DFT results

Q: What does r2SCAN+rVV10 give for monoclinic (P21/c) HfO2 with Ba on 3.12% of the cation sites and Mo on 3.12% of the cation sites (stress-free, one quasi-random Hf30BaMoO64 cell)?
A: The beta angle of the monoclinic unit cell is 98.8 degrees and the V per cation is 34.50 Å³.

Q: What does r2SCAN+rVV10 give for Ba-Nb co-doped m-ZrO₂ (P21/c), 6.25 cat% Ba and 12.5 cat% Nb (stress-free, one quasi-random Zr26Nb4Ba2O64 cell)?
A: The beta angle of the monoclinic unit cell is 98.4 degrees and the V per cation is 35.61 Å³.

Task: estimate the r2SCAN+rVV10 result for monoclinic (P21/c) ZrO₂ with Sc on 6.25% of cation sites and H on 3.12% of anion sites (stress-free, one quasi-random Zr30Sc2O62H2 cell).
Answer: beta angle of the monoclinic unit cell 99.4 degrees and V per cation 34.99 Å³

Q: What does r2SCAN+rVV10 give for Mg-Ta co-doped m-ZrO₂ (P21/c), 6.25 cat% Mg and 12.5 cat% Ta (stress-free, one quasi-random Zr26Ta4Mg2O64 cell)?
A: The beta angle of the monoclinic unit cell is 99.1 degrees and the V per cation is 34.43 Å³.